With optB88-vdW, we obtain for Bi₇Se₁₁ (space group R-3m) a calculated density of 7.26 g/cm^3, an energy above the lowest-energy combination of other phases of 39 meV per atom and a density of states at the Fermi level of 0.29 per eV per atom. Calculations on a (001) slab of V₁₁S₁₆ (space group P-1) with r2SCAN (remark: on the VS2 side of (001), O next to V, H to S) yield a r2SCAN energy of H₂O fragments coadsorbed on neighboring sites of -0.24 eV. Calculations on rosiaite-type CoGeTeO₆ with r2SCAN yield a V/N of 10.7 Å3/atom. Calculations on CsTi₆Ru₈Os₈Al₈As₂ (space group P4/mmm) with r2SCAN yield a calculated density of 9.99 g/cm^3, an energy above the lowest-energy combination of other phases of 46 meV per atom, a cohesive energy of 6.06 eV atom⁻¹ and a density of states at the Fermi level of 0.62 per eV per atom. Calculations on Y₄CuAu₃Si₄ (space group P6₃/mmc) with r2SCAN yield a theoretical bandgap energy of 0.00 eV. Calculations on Ca₂Ag₂InV₃O₁₂ (space group Cc) with r2SCAN yield a K_0 of 82 GPa. Calculations on HgBeF4 (space group Pmn21) with HSE06 yield a theoretical bandgap energy of 4.27 eV. Calculations on Bi3FeO7 (space group P21) with r2SCAN+U+rVV10 yield a formation enthalpy of -1.30 eV atom⁻¹. With GW (G0W0@r2SCAN), we obtain for In2P2Se3S5 (space group P21) (start: r²SCAN) a theoretical bandgap energy of 3.39 eV. With r2SCAN+rVV10, we obtain for AlPO₄ (aluminum phosphate) (space group P-1) a net spin moment of 0.00 μB per atom. Calculations on Rb4Gd2MgHfO8 (space group Cmcm) with r2SCAN+rVV10 yield a theoretical bandgap energy of 3.68 eV. Calculations on a neutral oxygen vacancy in KBa₇Sc₄Nb₄O₂₄ (space group P-43m) with PBEsol yield a ΔM_tot per vacancy of 0.00 Bohr magnetons. Calculations on Ti₁₅Sn₄WO₄₀ (space group P1) with r2SCANh yield a site magnetic moment (max.) of 0.50 Bohr magnetons and a μ_0M_s of 0.04 T. Calculations on a (0001) slab of Ti₄Au₂SiC₂ (space group R3m) with r2SCAN yield a surface formation energy of 0.85 J/m^2. Calculations on Pb₂LuTaO₆ (lead lutetium tantalate) (space group Pnma) with r2SCAN+rVV10 yield a V/N of 14.4 Å3/atom. With the study of a defect (r2SCAN, against HSE06's band edges), we obtain for substitutional boron on the silicon site in Sr₂Si₅N₈ (space group Pmn2₁) a ΔH_f of the defect at E_F = E_VBM + E_g/2 in its most favorable growth limit of 1.38 eV. Calculations on Li₂Ag₉Te₂ (space group P-4m2) with r2SCAN yield a net spin moment of 0.00 μB per atom. With r2SCAN, we obtain for a (121) slab of LiCrSiO₄ (space group Pnma) a surface formation energy of 1.44 J/m^2. Calculations on interstitial H in CdTiO3 (space group R3c) with r2SCAN, against HSE06's band edges yield a position of the defect's donor level below E_CBM of 0.56 eV, an acceptor energy level E_A measured from the top of the valence band of 3.54 eV, a distance of the deepest charge transition level from the closer band edge of 0.56 eV and a ΔE_form(H_i, q = +1, E_F = E_VBM) for a H₂ gas reservoir of -1.62 eV. Calculations on YScAl (space group I4/mmm) with r2SCAN yield a shear modulus of 38 GPa and a Young's modulus E of 94 GPa. With r2SCAN with independent particles and HSE06's gap, at long wavelengths, we obtain for Mg7HfSn7GeF48 (space group R3) (gap: HSE06, wavelength: 589, thickness: 500) a static refractive index in the independent-particle approximation of 1.45 and a static birefringence Δn (IPA) of 0.002. Calculations on Ag₂TiNbSe₄ (space group Cm) with r2SCAN+rVV10 (remark: the magnetic order is undecided) yield a site magnetic moment (max.) of 0.78 Bohr magnetons, a μ_0M_s of 0.07 T, a spin polarization ratio at the Fermi energy (absolute value) of 81 % and an energy change from FM to the most stable non-FM ordering of 2 meV per magnetic atom. Calculations on a (110) slab of NiTeSe (space group Pmn2₁) with r2SCAN+D4 yield a work function φ of 4.70 eV. With r2SCAN, we obtain for HfGe (space group Cmcm) a calculated density of 11.51 g/cm^3, an energy above the lowest-energy combination of other phases of 23 meV per atom, a cohesive energy of 5.79 eV atom⁻¹ and a density of states at the Fermi level of 0.30 per eV per atom. Calculations on Li₆Cd₂ZnSi₃Se₁₂ (space group Pc) with r2SCAN+rVV10 yield a calculated density of 4.03 g/cm^3, an energy above the lowest-energy combination of other phases of 3 meV per atom and a cohesive energy of 3.50 eV atom⁻¹. With r2SCAN, we obtain for a (210) slab of Co₂SiP (space group P2₁/c) a DFT-r2SCAN H₂O adsorption energy of -0.82 eV, a DFT-r2SCAN NH₃ adsorption energy of -1.42 eV and a H₂O adsorption energy minus NH₃ adsorption energy with the r2SCAN meta-GGA functional of 0.60 eV. Calculations on KCaF3 (space group Pnma) with r2SCAN yield a shear modulus of 24 GPa and a Young's modulus E of 63 GPa. With r2SCAN, we obtain for Hf4TlGaPbN2 (space group P3m1) a formation enthalpy of -0.89 eV atom⁻¹. Calculations on ordered Ga₀.₂Al₀.₈N (space group P6₃mc) with TASK yield a theoretical direct–fundamental bandgap difference (TASK) of 0.00 eV. Calculations on ordered In₂Se₂.₅S₀.₅ (space group Imma) with r2SCAN+rVV10 yield a calculated density of 5.48 g/cm^3, an energy above the lowest-energy combination of other phases of 10 meV per atom and a cohesive energy of 3.40 eV atom⁻¹. Calculations on Ti₃W₂O₁₀ (space group P2₁/c) with r2SCAN+U yield a V/N of 10.9 Å3/atom. With HSE06, we obtain for LuY₃S₆ (space group P2₁/m) a theoretical bandgap energy of 1.50 eV.